{"compound": "gas-phase reaction cyclo[C(CH2CH3)(SiI3)CHCHCHCH] → EtCp + SiI3", "method": "a collision-limit estimate on PBE0-D3(BJ) with Lindemann falloff", "remark": "not checked against measurements", "log10(k_max / s⁻¹) at 300 °C in 100 Pa N2, with k_max an upper bound on the rate constant": -2.1}
{"compound": "the gas-phase reaction HfBr4 → HfBr3 + Br", "method": "a collision-limit estimate on PBE0-D3(BJ) with Lindemann falloff", "remark": "not checked against measurements", "log10(k_max / s⁻¹) at 300 °C in 100 Pa N2, with k_max an upper bound on the rate constant": -22.1}
{"compound": "gas-phase reaction CHCCHCCF2 → CHCCCCF2 + H", "method": "a collision-limit estimate on r2SCAN-D4//PBE0-D3(BJ) with Lindemann falloff", "remark": "not checked against measurements", "log10(k_max / s⁻¹) at 300 °C in 100 Pa N2, with k_max an upper bound on the rate constant": -10.9}
{"compound": "gas-phase reaction CHCCHCO → CHCCH + CO", "method": "a collision-limit estimate on ωB97M-V//PBE0-D3(BJ) with Lindemann falloff", "remark": "not checked against measurements; the products need a change of spin", "log10(k_max / s⁻¹) at 300 °C in 100 Pa N2, with k_max an upper bound on the rate constant": -4.6}
{"compound": "gas-phase reaction Ru(chd)(CO)3 → Ru(CO)3 + chd", "system": "chd: 1,3-cyclohexadiene", "method": "a collision-limit estimate on ωB97M-V//PBE0-D3(BJ) with Lindemann falloff", "remark": "not checked against measurements", "log10(k_max / s⁻¹) at 300 °C in 100 Pa N2, with k_max an upper bound on the rate constant": -3.9}
{"compound": "gas-phase reaction Al(iPr-amd)I2 → Al(CH3)I2 + CH3CH(CH3)NC(CH3)NCHCH3", "system": "iPr-amd: N,N'-diisopropylacetamidinate", "method": "transition-state theory on r2SCAN-D4//PBE0-D3(BJ) with Lindemann falloff", "remark": "the same calculation in ωB97M-V missed its lab check on main-group rates; the saddle lies below the separated products; a bond opens before this saddle, over an unknown barrier", "log10(k_max / s⁻¹) at 300 °C in 100 Pa N2, with k_max an upper bound on the rate constant": -10.3}
{"compound": "gas-phase reaction Al(C2H5)2(dmap) → Al(C2H5)(dmap) + C2H5", "system": "dmap: 1-dimethylamino-2-propoxide", "method": "a collision-limit estimate on ωB97M(2)//PBE0-D3(BJ) with Lindemann falloff", "remark": "not checked against measurements", "log10(k_max / s⁻¹) at 300 °C in 100 Pa N2, with k_max an upper bound on the rate constant": -11.1}
{"compound": "gas-phase reaction AlH(CH3)I → AlH(CH3) + I", "method": "a collision-limit estimate on ωB97M-V//PBE0-D3(BJ) with Lindemann falloff", "remark": "not checked against measurements", "log10(k_max / s⁻¹) at 300 °C in 100 Pa N2, with k_max an upper bound on the rate constant": -16.4}
{"compound": "gas-phase reaction Al(CH3CH(CH2)CH3)2Br → Al(CH3CH(CH2)CH3)2 + Br", "method": "a collision-limit estimate on ωB97M(2)//PBE0-D3(BJ) with Lindemann falloff", "remark": "not checked against measurements", "log10(k_max / s⁻¹) at 300 °C in 100 Pa N2, with k_max an upper bound on the rate constant": -24.3}
{"compound": "the gas-phase reaction AlHF2 → AlF2 + H", "method": "a collision-limit estimate on ωB97M(2)//PBE0-D3(BJ) with Lindemann falloff", "remark": "not checked against measurements", "log10(k_max / s⁻¹) at 300 °C in 100 Pa N2, with k_max an upper bound on the rate constant": -19.7}
{"compound": "the gas-phase reaction SiHF3 → SiF3 + H", "method": "a collision-limit estimate on r2SCAN-D4//PBE0-D3(BJ) with Lindemann falloff", "remark": "not checked against measurements", "log10(k_max / s⁻¹) at 300 °C in 100 Pa N2, with k_max an upper bound on the rate constant": -21.0}
{"compound": "the gas-phase reaction cyclo[C(CH2CH3)(SiI3)CHCHCHCH] → cyclo[C(CH2CH3)(SiI2)CHCHCHCH] + I", "method": "a collision-limit estimate on PBE0-D3(BJ) with Lindemann falloff", "remark": "not checked against measurements", "log10(k_max / s⁻¹) at 300 °C in 100 Pa N2, with k_max an upper bound on the rate constant": -8.3}
{"compound": "gas-phase reaction ZrBr4 → ZrBr3 + Br", "method": "a collision-limit estimate on ωB97M(2)//PBE0-D3(BJ) with Lindemann falloff", "remark": "not checked against measurements", "log10(k_max / s⁻¹) at 300 °C in 100 Pa N2, with k_max an upper bound on the rate constant": -20.1}
{"compound": "gas-phase reaction SiCl3CH3 → CH3 + SiCl3", "method": "a collision-limit estimate on ωB97M(2)//PBE0-D3(BJ) with Lindemann falloff", "remark": "not checked against measurements", "log10(k_max / s⁻¹) at 300 °C in 100 Pa N2, with k_max an upper bound on the rate constant": -17.9}
{"compound": "gas-phase reaction Cu(Me-amd) → CuH + CH3NC(CH3)NCH2", "system": "Me-amd: N,N'-dimethylacetamidinate", "method": "transition-state theory on PBE0-D3(BJ) with Lindemann falloff", "remark": "the same calculation in ωB97M-V missed its lab check on main-group rates; the saddle lies below the separated products", "log10(k_max / s⁻¹) at 300 °C in 100 Pa N2, with k_max an upper bound on the rate constant": 2.1}
{"compound": "the gas-phase reaction F2 → 2 F", "method": "a collision-limit estimate on CCSD(T)//PBE0-D3(BJ) with Lindemann falloff", "remark": "not checked against measurements", "log10(k_max / s⁻¹) at 300 °C in 100 Pa N2, with k_max an upper bound on the rate constant": -6.0}
{"compound": "the gas-phase reaction CH3C(O)NCH2 → CH3CO + CH2N", "method": "a collision-limit estimate on PBE0-D3(BJ) with Lindemann falloff", "remark": "not checked against measurements", "log10(k_max / s⁻¹) at 300 °C in 100 Pa N2, with k_max an upper bound on the rate constant": -9.0}
{"compound": "gas-phase reaction AlH2(dmap) → AlH2 + dmap", "system": "dmap: 1-dimethylamino-2-propoxide", "method": "a collision-limit estimate on r2SCAN-D4//PBE0-D3(BJ) with Lindemann falloff", "remark": "not checked against measurements", "log10(k_max / s⁻¹) at 300 °C in 100 Pa N2, with k_max an upper bound on the rate constant": -28.4}
{"compound": "gas-phase reaction Zr(CH3)2Cp2 → Zr(CH3)Cp2 + CH3", "method": "a collision-limit estimate on r2SCAN-D4//PBE0-D3(BJ) with Lindemann falloff", "remark": "not checked against measurements", "log10(k_max / s⁻¹) at 300 °C in 100 Pa N2, with k_max an upper bound on the rate constant": -3.2}
{"compound": "gas-phase reaction Zn(C2H5)(hfac) → Zn(C2H5) + hfac", "system": "hfac: hexafluoroacetylacetonate", "method": "a collision-limit estimate on ωB97M-V//PBE0-D3(BJ) with Lindemann falloff", "remark": "not checked against measurements", "log10(k_max / s⁻¹) at 300 °C in 100 Pa N2, with k_max an upper bound on the rate constant": -18.6}
{"compound": "gas-phase reaction Cu(P(CH3)3)Cp → CuCp + P(CH3)3", "method": "a collision-limit estimate on ωB97M-V//PBE0-D3(BJ) with Lindemann falloff", "remark": "not checked against measurements; unsure, as CCSD(T) disagrees", "log10(k_max / s⁻¹) at 300 °C in 100 Pa N2, with k_max an upper bound on the rate constant": 0.0}
{"compound": "gas-phase reaction CH3CCC(CH3)O → CH3C(O)CCCH2 + H", "method": "a collision-limit estimate on ωB97M(2)//PBE0-D3(BJ) with Lindemann falloff", "remark": "not checked against measurements", "log10(k_max / s⁻¹) at 300 °C in 100 Pa N2, with k_max an upper bound on the rate constant": -18.1}
{"compound": "gas-phase reaction CF2O → CFO + F", "method": "a collision-limit estimate on r2SCAN-D4//PBE0-D3(BJ) with Lindemann falloff", "remark": "not checked against measurements", "log10(k_max / s⁻¹) at 300 °C in 100 Pa N2, with k_max an upper bound on the rate constant": -32.7}
{"compound": "gas-phase reaction Zr(N(CH3)2)4 → Zr(N(CH3)2)3 + N(CH3)2", "method": "a collision-limit estimate on ωB97M(2)//PBE0-D3(BJ) with Lindemann falloff", "remark": "not checked against measurements", "log10(k_max / s⁻¹) at 300 °C in 100 Pa N2, with k_max an upper bound on the rate constant": -14.9}